Simulation summary

Q: What does G0W0@ωB97X-D3(BJ)//ωB97X-D3(BJ) give for gaseous TiCl3(OSiH3) (name: trichloro(siloxo)titanium) (remark: not checked against measurements)?
A: The BE of occupied level 7 (levels counted from the highest, degeneracies grouped) is 14.6 eV, the BE of occupied level 8 (levels counted from the highest, degeneracies grouped) is 15.6 eV, the BE of occupied level 9 (levels counted from the highest, degeneracies grouped) is 19.0 eV, the BE of occupied level 10 (levels counted from the highest, degeneracies grouped) is 24.7 eV and the BE of occupied level 11 (levels counted from the highest, degeneracies grouped) is 30.5 eV.